Calculations on the (10-10) surface of Cr-Ir compound CrIr2 (P-62m, hexagonal) (12.4 Å film) with PBEsol+DMFT yield a largest long-lived d-shell local moment in the paramagnetic state of 2.879 μB and a largest instantaneous d-shell magnetic moment of 3.326 μB.
Calculations on V_Fe× in Fe-Pt-Ni compound Fe4Pt4Ni5 (P-1, triclinic) (26-atom cell) with PBEsol+DMFT yield a largest long-lived d-shell local moment in the paramagnetic state of 2.748 μB and a largest instantaneous d-shell magnetic moment of 2.926 μB.
With PBEsol+DMFT, we obtain for Mg substituting for Zn in Ru2ZnAl3 (P4/mmm) (1 in 4) a largest long-lived d-shell local moment in the paramagnetic state of 0.053 μB and a largest instantaneous d-shell magnetic moment of 1.364 μB.
With PBEsol+DMFT, we obtain for the (010) surface of Ta-W-Mo compound Ta3W2Mo (Cmmm, orthorhombic) (13.6 Å film) a largest long-lived d-shell local moment in the paramagnetic state of 0.110 μB, a largest instantaneous d-shell magnetic moment of 1.791 μB and an effective mass enhancement of 1.026.
With PBEsol+DMFT, we obtain for Lu2MnSe4 (lutetium manganese selenide) (I41/amd, tetragonal) a largest long-lived d-shell local moment in the paramagnetic state of 4.789 μB and a largest instantaneous d-shell magnetic moment of 4.811 μB.
With PBEsol+DMFT, we obtain for the (110) surface of MnCo4Pd (P2/m) (4.4 Å film) a largest long-lived d-shell local moment in the paramagnetic state of 4.006 μB and a largest instantaneous d-shell magnetic moment of 4.088 μB.
With PBEsol+DMFT, we obtain for a 2D form of manganese disulphide a largest long-lived d-shell local moment in the paramagnetic state of 3.162 μB and a largest instantaneous d-shell magnetic moment of 3.395 μB.
With PBEsol+DMFT, we obtain for ZrCoNiZn (I-4m2) a largest long-lived d-shell local moment in the paramagnetic state of 0.355 μB, a largest instantaneous d-shell magnetic moment of 1.434 μB and an effective mass enhancement of 1.445.
Calculations on Sc2Ti2Sn2O (scandium titanium tin oxide) (I4/mmm, tetragonal) with PBEsol+DMFT yield a largest long-lived d-shell local moment in the paramagnetic state of 0.366 μB, a largest instantaneous d-shell magnetic moment of 1.654 μB and an effective mass enhancement of 1.247.
With PBEsol+DMFT, we obtain for V_Hf× in Hf-Mn-Ir compound HfMnIr2 (Fm-3m, cubic) (32-atom cell) a largest long-lived d-shell local moment in the paramagnetic state of 4.008 μB and a largest instantaneous d-shell magnetic moment of 4.105 μB.
With PBEsol+DMFT, we obtain for Ti_Nb in 2H-niobium(IV) selenide (1 in 8) a largest long-lived d-shell local moment in the paramagnetic state of 0.299 μB and a largest instantaneous d-shell magnetic moment of 1.714 μB.
With PBEsol+DMFT, we obtain for the La-Ni-Fe-Al compound LaNiFeAl2 (P4/nmm, tetragonal) a largest long-lived d-shell local moment in the paramagnetic state of 0.886 μB, a largest instantaneous d-shell magnetic moment of 1.928 μB and an effective mass enhancement of 1.671.